## amorphous oxide of In and Ga in the atomic ratio 3:1, O atom (bonded to 3 In and 1 Ga at 1.94 to 2.38 Å), no defects, quench #5
LAK on r2SCAN geometries results
remark: such values missed their lab check; a learned potential made the glass
quadrupole coupling C_Q of ¹⁷O: -1.90 MHz